Compound	measured	Theory	Shear modulus G [GPa]	Elastic modulus (E) [GPa]	Poisson's ratio	Density [g/cm3]	Modulus of hydrostatic compression [GPa]	Universal anisotropy index A^U
beta-GaS	density 3.86 g/cm³ (298 K), bulk modulus 37 GPa	r2SCAN+rVV10	22.8	56.5	0.24	3.91	29.4	3.8